Calculated properties

ordered Sc0.125Ga0.125Al0.75N (space group F-43m) by revPBE (remark: doubtful: it includes the strain energy of another functional's geometry) -> energy of mixing from GaAl3N4 and ScAl3N4 in the P-43m structure 2.653 meV/atom